- amorphous HfO2 with 6.7 OH per nm², reaction Hf(NMe2)4 → HfC8H24N4(H)* (in which the surface's O-H bond parts, with what it took from the surface in brackets; Hf(NMe2)4 = tetrakis(dimethylamido)hafnium) at a full inhibitor layer of imidazole (bound by imidazole + OH* → C3H3N2* + H2O; 3.3 per nm²), less one molecule per cell,, 1.19 nm² cell, gas at 10 Pa: transition-state theory on rev-vdW-DF2//r2SCAN+rVV10 (remark: not checked against measurements; from a constrained structure, not a true saddle; one patch of a glass that a learned potential made; the product can fall back, so it assumes a further step that takes 1 s; with estimated vibrations) log10(net TOF / s⁻¹) at 150 °C, without competing reactions 0.3, log10(net TOF / s⁻¹) at 250 °C, without competing reactions -3.8, log10(net TOF / s⁻¹) at 350 °C, without competing reactions -6.5